Computed values

r²SCAN predicts that MgZr4InC2 in P-6m2, #187 has a DOS near E_F (about ±0.2 eV) of 0.542 states/eV per atom.

vdW-DF2 predicts that Sc3CuAl3Si2 in P-62m, #189 has a formation energy from the elements of -0.52 eV per atom.

r²SCAN gives CaPtSi3 in I4mm, #107 a V/N of 17.6 Å³ per atom.

r²SCAN predicts that RbN3 (rubidium azide) in I4/mcm, #140 (with the lattice vectors of CsN3) has an ε(0) of 8.7.

GGA-PBEsol predicts that Ti3VC2As2 in P3m1, #156 has a calculated energy gap of 0.00 eV.

BEEF-vdW gives TlGa2AlAs4 in I-42m, #121 a lowest zone-center optical phonon frequency (negative if imaginary) of 52.81 cm^-1.

HSE predicts that NaAgCdGeSe4 in I-4 has a lowest zone-center optical phonon frequency (negative if imaginary) of 33.59 cm^-1.

PET-OMat-S (machine-learned potential) gives Ba2MgS2Br2 in I4/mmm, #139 (ε_biax = +2% in the (100) plane) a V/N of 30.9 Å³ per atom.

HSE predicts that Ga4GeSb2Te in I-42m, #121 has a V/N of 27.9 Å³ per atom.

r²SCAN predicts that Mo4GeSi7 in Pmm2 has a formation energy from the elements of -0.42 eV per atom.

BEEF-vdW gives AgCuAu2 in Pmm2 a V/N of 17.2 Å³ per atom.

HSE predicts that InAl2BN4 in P-42m, #111 (under an applied pressure of 7.5 GPa) has a calculated energy gap of 3.52 eV.

MACE-MPA-0 (machine-learned potential) predicts that Pb2HgZnS4 in P3m1, #156 (with the lattice vectors of Cd2HgZnS4) (remark: without LO-TO splitting) has a highest optical phonon frequency at Γ of 345 cm^-1.

PET-OMat-S (machine-learned potential) gives RbLi2AsBr6 in R-3, #148 a Voigt–Reuss–Hill shear modulus of 6.06 GPa, a polycrystalline Young's modulus (Hill) of 15.51 GPa, a C11 of 27.67 GPa, a C12 of 8.82 GPa, a C13 of 5.07 GPa and a C33 of 16.74 GPa.

r²SCAN gives Cd2GeS4 in I-42m, #121 (with the lattice vectors of Co2GeS4) a calculated energy gap of 2.22 eV.

optB88-vdW gives L1₂-ordered Pt3Ag (uniaxial strain ∥ [110]: +2%, transverse dimensions constant) a lowest zone-center optical phonon frequency (negative if imaginary) of 107.0 cm^-1.

HSE gives ScRhPtAu in Pmmm a V/N of 15.9 Å³ per atom.

DD-r2SCANH gives ZnAl2SnSb4 in I-42m a calculated energy gap of 0.92 eV.

rigid-ion Morse (force field) gives CaZn4O5 in C2/m a Voigt–Reuss–Hill shear modulus of 80.92 GPa, a polycrystalline Young's modulus (Hill) of 204.3 GPa, a Poisson's ratio ν_H in the Hill approximation of 0.263, a longitudinal sound velocity v_l (polycrystalline) of 6.323 km s⁻¹, a transverse wave speed c_T in a polycrystalline solid of 3.587 km s⁻¹ and an elastic Debye temperature θ_D of 549.8 K.

EAM (force field) gives CuAl5 in Pmmm, #47 a B_0 of 90 GPa.

r²SCAN gives La2PdZnAs2O2 in P-4m2, #115 a lowest zone-center optical phonon frequency (negative if imaginary) of 55.45 cm^-1.

HSE predicts that SrIr2Ge2 in Fmmm, #69 has a calculated energy gap of 0.00 eV.

HSE gives Ti2TaNbGe2 in P-4m2, #115 a DOS near E_F (about ±0.2 eV) of 0.424 states/eV per atom.

LDA predicts that IrRh2Pt in I-4m2, #119 has a formation energy from the elements of 0.00 eV per atom.